Calculated properties

GdOs2CP (space group Cmcm) by DFT-r2SCAN -> mean Bader basin volume (Gd) 15.4 Å³, mean Bader basin volume (Os) 16.8 Å³, mean Bader basin volume (C) 11.4 Å³, mean Bader basin volume (P) 14.2 Å³
LaScZn2Al2 (space group P-3m1) by DFT-r2SCAN -> mean Bader charge (La) 1.34 e, mean Bader charge (Sc) 1.44 e, mean Bader charge (Zn) -1.50 e, mean Bader charge (Al) 0.11 e
CsCoOsP2 (space group I-4m2) by DFT-r2SCAN -> electrons per atom (filled shells, Cs 5p) 6.0, band centre from the Fermi level (filled shells, Cs 5p) -9.49 eV, electrons per atom (filled shells, Co 3d) 8.0, band centre from the Fermi level (filled shells, Co 3d) -1.62 eV, electrons per atom (filled shells, Os 5d) 7.2, band centre from the Fermi level (filled shells, Os 5d) -3.29 eV
YZr2Ir3 (space group P4/mmm) by DFT-r2SCAN -> plasma frequency 4.62 eV, rms Fermi velocity 4.56 ×10⁵ m/s, resistivity times mean free path 11.0 ×10⁻¹⁶ Ω m², lowest plasma frequency 4.28 eV, highest plasma frequency 4.79 eV, resistivity times mean free path along best axis 10.1 ×10⁻¹⁶ Ω m²